Simulation summary

BaAl3Si (P4/nmm)
functional: r2SCAN
shear modulus μ: 36 GPa
tensile modulus: 90 GPa